DFT results

r²SCAN run on ScFe2Ga [Pmma] finished: magnetic moment at the Sc site = -0.28 μB, magnetic moment at the Ga site = -0.05 μB
r2SCAN+rVV10 run on Tc2Br8F [P-1] finished: magnetic moment at the Tc site = 1.53 μB, magnetic moment at the F site = 0.09 μB
r²SCAN run on Ni2RhCu [I4/mmm, no. 139] finished: magnetic moment at the Ni site = 0.79 μB, magnetic moment at the Rh site = 0.76 μB, magnetic moment at the Cu site = 0.10 μB
r2SCAN+rVV10 run on K2MgU2Te6 [C2/m, no. 12] finished: magnetic moment at the U site = 2.22 μB
r²SCAN run on CaRu3B2 [P6/mmm] finished: magnetic moment at the Ru site = 0.47 μB
r²SCAN run on dititanium nitride [P-3m1, no. 164] finished: magnetic moment at the Ti site = 0.11 μB
r²SCAN run on CaYPd [C2/m, no. 12] finished: magnetic moment at the Y site = 0.03 μB
r2SCAN+rVV10 run on C11H12CuMoN2O9P2 [P-1, no. 2] finished: magnetic moment at the Cu site = 0.68 μB
r²SCAN run on NiPd7Pt4 [P-3m1, no. 164] finished: magnetic moment at the Ni site = -1.13 μB
r2SCAN+U run on CePaMoO6 [P-31c, no. 163] finished: magnetic moment at the Ce site = 0.25 μB, magnetic moment at the Pa site = 0.06 μB, magnetic moment at the Mo site = 1.63 μB
r²SCAN run on Sr8La [I4/mmm, no. 139] finished: magnetic moment at the La site = 0.83 μB
r²SCAN run on YCoP [P6_3/mmc, no. 194] finished: magnetic moment at the Co site = 0.70 μB
r²SCAN run on SrTcF6 [R-3m, no. 166] finished: magnetic moment at the Tc site = 1.72 μB, magnetic moment at the F site = 0.07 μB
r²SCAN run on YCoNiGe2 [I-4m2] finished: magnetic moment at the Co site = 1.24 μB, magnetic moment at the Ni site = 0.28 μB
r2SCAN+rVV10 run on TlAgNpCl6 [P-31c, no. 163] finished: magnetic moment at the Np site = 2.88 μB
r²SCAN run on hcp iron finished: magnetic moment at the Fe site = 2.87 μB [experimental value: Fe (fcc, Fm-3m): ordered moment = 0.7 μB (for Fe, metastable fcc phase)]
r²SCAN run on Ti3VSe6 [R-3, no. 148] finished: magnetic moment at the V site = 2.13 μB
r²SCAN run on SrZrNi10 [Pmmm, no. 47] finished: magnetic moment at the Sr site = -0.04 μB, magnetic moment at the Zr site = -0.13 μB
r²SCAN run on MnRhAs2 [P-3m1, no. 164] finished: magnetic moment at the Mn site = 3.95 μB, magnetic moment at the Rh site = 0.28 μB, magnetic moment at the As site = -0.07 μB
r²SCAN run on Sr2InReO6 [P2_1/c, no. 14] finished: magnetic moment at the Re site = 0.91 μB
r²SCAN run on Sc2CoRu3 [R-3m, no. 166] finished: magnetic moment at the Sc site = -0.11 μB, magnetic moment at the Co site = 1.46 μB
r2SCAN+U+rVV10 run on UTiI6 [C2/m, no. 12] finished: magnetic moment at the U site = 2.24 μB, magnetic moment at the Ti site = 1.52 μB
r2SCAN+U run on CdInPuBr6 [P-31c, no. 163] finished: magnetic moment at the Pu site = 4.82 μB
r²SCAN run on Pa2NpO7 [R-3m, no. 166] finished: magnetic moment at the Np site = 2.64 μB
r²SCAN run on Pd2IrO6 [Pnnm, no. 58] finished: magnetic moment at the Pd site = -0.05 μB, magnetic moment at the Ir site = 0.44 μB
r²SCAN run on ZnTcF6 [R-3, no. 148] finished: magnetic moment at the Tc site = 1.74 μB, magnetic moment at the F site = 0.07 μB
r²SCAN run on Sr2UTiS6 [C2/m, no. 12] finished: magnetic moment at the U site = 1.47 μB, magnetic moment at the Ti site = 0.50 μB
r²SCAN run on KYbO2 [P63/mmc] finished: magnetic moment at the Yb site = 0.91 μB, magnetic moment at the O site = 0.04 μB
r²SCAN run on NaCuMnSe3 [P21/m] finished: magnetic moment at the Cu site = -0.07 μB, magnetic moment at the Mn site = 3.60 μB
r²SCAN run on Mn3GeN [I4/mcm, no. 140] finished: magnetic moment at the N site = -0.03 μB
r2SCAN+rVV10 run on AmI5 [Cm, no. 8] finished: magnetic moment at the Am site = 6.14 μB
r²SCAN run on silicon hexaboride [R-3m, no. 166] finished: magnetic moment at the Si site = 0.09 μB